Simulation summary

Compound  Symmetry  Case  Theory  Computed band gap [eV]
LiBiO2  P4mm  +4.5% biaxial strain in the (100) plane  GW (G0W0 from PBE)  2.05
CdZnTe2  P3m1  -  DFT-PBEsol  0.72